Simulation summary

L12 ScPt3 (Pm-3m), +4.5% uniaxial strain along [001], other dimensions held by PET-MAD-S 1.6 (machine-learned potential) → energy difference ΔE with respect to the unstrained lattice 23.05 meV per atom, σ (uniaxial, tension positive) 10.13 GPa
B2 AuZn (Pm-3m), +0.5% uniaxial strain along [111] by MACE-MPA-0 (machine-learned potential) → energy difference ΔE with respect to the unstrained lattice 0.135 meV per atom, σ (uniaxial, tension positive) 0.531 GPa
2H-SiC (P63mc), +3% biaxial strain in the (0001) plane, other dimensions held by PET-MAD-S 1.6 (machine-learned potential) → energy difference ΔE with respect to the unstrained lattice 31.16 meV per atom, half-trace of the in-plane stress tensor (compression negative) 15.20 GPa
alpha-Zr2N2S, +1.5% equibiaxial strain in (0001) by r²SCAN → energy difference ΔE with respect to the unstrained lattice 6.672 meV per atom, half-trace of the in-plane stress tensor (compression negative) 4.909 GPa
Al (Fm-3m), -0.8% biaxial strain in the (111) plane by EAM (force field) → energy difference ΔE with respect to the unstrained lattice 0.820 meV per atom, half-trace of the in-plane stress tensor (compression negative) -0.991 GPa
Zn2STe (P-4m2), +3% biaxial strain in the (001) plane, other dimensions held by LAK → energy difference ΔE with respect to the unstrained lattice 19.23 meV per atom, half-trace of the in-plane stress tensor (compression negative) 3.791 GPa
orthorhombic iron diselenide, uniaxially strained by +2% along [001] by PET-OMat-S (machine-learned potential) → energy difference ΔE with respect to the unstrained lattice 4.288 meV per atom, σ (uniaxial, tension positive) 4.076 GPa
zinc-blende cadmium sulfide (#216), -1% equibiaxial strain in (111) by DFT-LDA → energy difference ΔE with respect to the unstrained lattice 1.585 meV per atom, half-trace of the in-plane stress tensor (compression negative) -1.043 GPa
O3-NaCoO2 (R-3m), +0.5% biaxial strain in the (0001) plane by DFT-LDA → energy difference ΔE with respect to the unstrained lattice 0.563 meV per atom, half-trace of the in-plane stress tensor (compression negative) 2.017 GPa
BN (F-43m), -1.5% biaxial strain in the (001) plane by PBE+D3(BJ) → energy difference ΔE with respect to the unstrained lattice 7.828 meV per atom, half-trace of the in-plane stress tensor (compression negative) -14.15 GPa
half-Heusler ScNiSb, +0.5% equibiaxial strain in (111) by PET-OMat-S (machine-learned potential) → energy difference ΔE with respect to the unstrained lattice 0.633 meV per atom, half-trace of the in-plane stress tensor (compression negative) 1.043 GPa
iridium, -1.5% equibiaxial strain in (001) by PET-MAD-S 1.6 (machine-learned potential) → energy difference ΔE with respect to the unstrained lattice 10.79 meV per atom, half-trace of the in-plane stress tensor (compression negative) -8.211 GPa
B2NAs (#115), +1% equibiaxial strain in (001) by GFN1-xTB (tight binding) → energy difference ΔE with respect to the unstrained lattice 2.558 meV per atom, half-trace of the in-plane stress tensor (compression negative) 4.218 GPa
barium trisulfide (#113), -2% equibiaxial strain in (110) by PET-OMat-S (machine-learned potential) → energy difference ΔE with respect to the unstrained lattice 5.621 meV per atom, half-trace of the in-plane stress tensor (compression negative) -1.800 GPa
rutile germanium dioxide (#136), -2.4% equibiaxial strain in (001) by PBE+D3(BJ) → energy difference ΔE with respect to the unstrained lattice 13.30 meV per atom, half-trace of the in-plane stress tensor (compression negative) -9.368 GPa
AlBNAs (#160), ε_biax = +2.4% in the (10-10) plane, all other strains zero by r²SCAN → energy difference ΔE with respect to the unstrained lattice 17.12 meV per atom, half-trace of the in-plane stress tensor (compression negative) 8.862 GPa
magnesium antimonide (#164), +3% equibiaxial strain in (0001) by r²SCAN → energy difference ΔE with respect to the unstrained lattice 15.10 meV per atom, half-trace of the in-plane stress tensor (compression negative) 2.931 GPa
wurtzite BP (P63mc), +1% uniaxial strain along [0001] by PET-OMat-S (machine-learned potential) → energy difference ΔE with respect to the unstrained lattice 1.548 meV per atom, σ (uniaxial, tension positive) 4.170 GPa
MgZnO2 (P-4m2), +2% biaxial strain in the (100) plane, other dimensions held by CHGNet 0.3.0 (machine-learned potential) → energy difference ΔE with respect to the unstrained lattice 7.392 meV per atom, half-trace of the in-plane stress tensor (compression negative) 4.637 GPa
Ti2InC MAX phase, -1% equibiaxial strain in (0001) by PET-OMat-S (machine-learned potential) → energy difference ΔE with respect to the unstrained lattice 3.082 meV per atom, half-trace of the in-plane stress tensor (compression negative) -3.342 GPa
ordered Si0.5Ge0.25Sn0.25 (#115), -1.5% equibiaxial strain in (001) by PET-OMat-S (machine-learned potential) → energy difference ΔE with respect to the unstrained lattice 3.760 meV per atom, half-trace of the in-plane stress tensor (compression negative) -1.652 GPa
magnesium oxide, ε_biax = -1.5% in the (001) plane, all other strains zero by MACE-MPA-0 (machine-learned potential) → energy difference ΔE with respect to the unstrained lattice 5.077 meV per atom, half-trace of the in-plane stress tensor (compression negative) -5.884 GPa
antifluorite rubidium telluride (#225), uniaxially strained by -3% along [001] by GGA-PBE → energy difference ΔE with respect to the unstrained lattice 2.610 meV per atom, σ (uniaxial, tension positive) -0.525 GPa
GeSi3 (P3m1), -0.8% biaxial strain in the (0001) plane by PET-OMat-S (machine-learned potential) → energy difference ΔE with respect to the unstrained lattice 1.682 meV per atom, half-trace of the in-plane stress tensor (compression negative) -1.627 GPa
ordered Ga0.5Al0.5N (#123), +2.4% equibiaxial strain in (001) by PBE+D3 → energy difference ΔE with respect to the unstrained lattice 11.81 meV per atom, half-trace of the in-plane stress tensor (compression negative) 8.407 GPa
ScInAlN3 (#156), uniaxially strained by +1% along [0001] by PET-OMat-S (machine-learned potential) → energy difference ΔE with respect to the unstrained lattice 1.283 meV per atom, σ (uniaxial, tension positive) 3.755 GPa
Al2BAs3 (I-4m2), -1.5% biaxial strain in the (110) plane by DFT-LDA → energy difference ΔE with respect to the unstrained lattice 4.213 meV per atom, half-trace of the in-plane stress tensor (compression negative) -2.342 GPa
cassiterite (tin dioxide), -0.5% equibiaxial strain in (001) by rigid-ion Morse (force field) → energy difference ΔE with respect to the unstrained lattice 0.750 meV per atom, half-trace of the in-plane stress tensor (compression negative) -2.045 GPa
gallium arsenide, ε_biax = +2.4% in the (001) plane, all other strains zero by GGA-PBE → energy difference ΔE with respect to the unstrained lattice 11.28 meV per atom, half-trace of the in-plane stress tensor (compression negative) 3.019 GPa
calcium oxide, ε_biax = +3.6% in the (001) plane, all other strains zero by PET-MAD-S 1.6 (machine-learned potential) → energy difference ΔE with respect to the unstrained lattice 26.24 meV per atom, half-trace of the in-plane stress tensor (compression negative) 7.622 GPa
ferroelectric sodium nitrite, -1% equibiaxial strain in (010) by GGA-PBEsol → energy difference ΔE with respect to the unstrained lattice 0.744 meV per atom, half-trace of the in-plane stress tensor (compression negative) -0.539 GPa
AlBP2 (P-4m2), +2% uniaxial strain along [100], other dimensions held by PET-OMAD-S (machine-learned potential) → energy difference ΔE with respect to the unstrained lattice 3.653 meV per atom, σ (uniaxial, tension positive) 3.740 GPa